{"compound": "Zn_5 on O-terminated TiN(111), O filling every site of the next N layer", "system": "lowest heaped or upright form", "method": "r²SCAN+rVV10", "remark": "an idealized termination", "minimum intra-cluster Zn-Zn bond length [Å]": 2.39, "shortest bond length to surface O [Å]": 1.91, "sum of the Bader charges of the cluster atoms [e]": 2.69, "net Hirshfeld spin moment of the cluster [μB]": 0.0, "cluster–substrate binding energy excluding the relaxation of the detached cluster (positive = bound) [eV]": 3.95}
{"compound": "cluster of 6 Zn atoms on Mo(110)", "system": "lowest heaped or upright form", "method": "r²SCAN+rVV10", "minimum intra-cluster Zn-Zn bond length [Å]": 2.46, "shortest bond length to surface Mo [Å]": 2.56, "sum of the Bader charges of the cluster atoms [e]": -0.60, "net Hirshfeld spin moment of the cluster [μB]": 0.0, "cluster–substrate binding energy excluding the relaxation of the detached cluster (positive = bound) [eV]": 10.18}
{"compound": "2-atom Zn nanocluster on the Si(100)-(2×1) surface whose dimer atoms are each terminated by one H", "system": "lowest flat-lying form", "method": "r²SCAN+rVV10", "minimum intra-cluster Zn-Zn bond length [Å]": 2.69, "shortest bond length to surface H [Å]": 2.80, "sum of the Bader charges of the cluster atoms [e]": 0.21, "net Hirshfeld spin moment of the cluster [μB]": 0.0, "cluster–substrate binding energy excluding the relaxation of the detached cluster (positive = bound) [eV]": 0.72}
{"compound": "cluster of 2 Zn atoms on Cu(100)", "system": "lowest flat-lying form", "method": "r²SCAN+rVV10", "minimum intra-cluster Zn-Zn bond length [Å]": 2.59, "shortest bond length to surface Cu [Å]": 2.43, "sum of the Bader charges of the cluster atoms [e]": 0.26, "net Hirshfeld spin moment of the cluster [μB]": 0.0, "cluster–substrate binding energy excluding the relaxation of the detached cluster (positive = bound) [eV]": 3.60}
{"compound": "a 6-atom Zn cluster on 4H-SiC(0001), with one H on each top Si atom", "system": "lowest flat-lying form", "method": "r²SCAN+rVV10", "minimum intra-cluster Zn-Zn bond length [Å]": 2.54, "shortest bond length to surface H [Å]": 2.56, "sum of the Bader charges of the cluster atoms [e]": 0.15, "net Hirshfeld spin moment of the cluster [μB]": 0.0, "cluster–substrate binding energy excluding the relaxation of the detached cluster (positive = bound) [eV]": 1.07}